Formula & Case & Method & Remark & Result \\
\hline
an adlayer of atomic Br on Mo(111) & 1.2 nm² cell & RPBE//rev-vdW-DF2 & the surface itself rearranges; at best metastable in rev-vdW-DF2 & mean reaction energy per adsorbate for forming the adlayer from Br$_{2}$(g), at 11.6 nm⁻² -1.26 eV \\
gaseous Sc(NCO)3 & name: tris(isocyanato)scandium & ωB97X-D3(BJ) & - & Sc Hirshfeld charge 0.99 e; Hirshfeld charge on each isocyanato ligand -0.33 e \\